DFT (PBEsol) run on Ga3Al2P4As in Cm finished: lowest optical phonon at the zone centre (negative if imaginary) = 76.59 cm⁻¹
DFT (PBEsol) run on Ti2TaMo3 in Cmmm finished: lowest optical phonon at the zone centre (negative if imaginary) = 52.37 cm⁻¹
PET-OMat-S (machine-learned potential) run on InGa2PAs2 in I-4m2 finished: lowest optical phonon at the zone centre (negative if imaginary) = 56.14 cm⁻¹
MACE-MPA-0 (machine-learned potential) run on CoNiCuSn in P21/m finished: lowest optical phonon at the zone centre (negative if imaginary) = 86.13 cm⁻¹
PET-OMat-S (machine-learned potential) run on FeCoPd in I4mm (remark: doubtful: it relaxed to a cell whose proportions differ from the given one's by over 8%) finished: lowest optical phonon at the zone centre (negative if imaginary) = 141.2 cm⁻¹
rigid-ion Morse (force field) run on BaSrZr2O6 in I-42m finished: lowest optical phonon at the zone centre (negative if imaginary) = 27.65 cm⁻¹
PET-OMAD-S (machine-learned potential) run on ordered Ba0.5Sr0.5Si2 in I-4m2 finished: lowest optical phonon at the zone centre (negative if imaginary) = 109.5 cm⁻¹
DFT (PBEsol) run on ordered In0.2Ga0.6Al0.2As in Imm2 finished: lowest optical phonon at the zone centre (negative if imaginary) = 46.60 cm⁻¹
PET-OMat-S (machine-learned potential) run on ordered Hf0.5Ti0.5Sb0.5P0.5 in P63mc finished: lowest optical phonon at the zone centre (negative if imaginary) = 76.18 cm⁻¹
DFT (PBE) run on Ta2NbC3 in P-3m1 finished: lowest optical phonon at the zone centre (negative if imaginary) = 103.1 cm⁻¹
SevenNet-0 (machine-learned potential) run on Al4AsSb3 in Cm finished: lowest optical phonon at the zone centre (negative if imaginary) = 57.12 cm⁻¹
DFT (PBEsol) run on TiNbC in P3m1 finished: lowest optical phonon at the zone centre (negative if imaginary) = 189.7 cm⁻¹
DFT (PBE) run on ordered RuGe0.5Si0.5 in P21 finished: lowest optical phonon at the zone centre (negative if imaginary) = 130.3 cm⁻¹
SevenNet-l3i5 (machine-learned potential) run on ordered NiGe0.5Si0.5 in P21/m finished: lowest optical phonon at the zone centre (negative if imaginary) = 112.0 cm⁻¹
SevenNet-l3i5 (machine-learned potential) run on AlB2P2As in P3m1 (remark: doubtful: it relaxed to a cell whose proportions differ from the given one's by over 8%) finished: lowest optical phonon at the zone centre (negative if imaginary) = 78.72 cm⁻¹
PET-OMat-S (machine-learned potential) run on PbCdSeTe in R3m finished: lowest optical phonon at the zone centre (negative if imaginary) = 43.77 cm⁻¹
DFT (PBE) run on ordered InP0.4As0.4Sb0.2 in Imm2 finished: lowest optical phonon at the zone centre (negative if imaginary) = 39.10 cm⁻¹
PBE+D3(BJ) run on BiSbSe3 in R3m finished: lowest optical phonon at the zone centre (negative if imaginary) = 48.47 cm⁻¹
PET-OMat-S (machine-learned potential) run on nickel diarsenide in Fm-3m finished: lowest optical phonon at the zone centre (negative if imaginary) = 153.7 cm⁻¹
LDA+U run on VCrO2Cl2 in Pmm2 finished: lowest optical phonon at the zone centre (negative if imaginary) = 72.20 cm⁻¹
MACE-MPA-0 (machine-learned potential) run on ordered Sn0.5Ge0.5Se0.5Te0.5 in R3m finished: lowest optical phonon at the zone centre (negative if imaginary) = 58.61 cm⁻¹
SevenNet-0 (machine-learned potential) run on zinc metasilicate in C2/m finished: lowest optical phonon at the zone centre (negative if imaginary) = 101.3 cm⁻¹
EAM (force field) run on FeCoNi in I4mm finished: lowest optical phonon at the zone centre (negative if imaginary) = 180.0 cm⁻¹
DFT (PBE) run on CdHgZnS3 in Cm finished: lowest optical phonon at the zone centre (negative if imaginary) = 34.64 cm⁻¹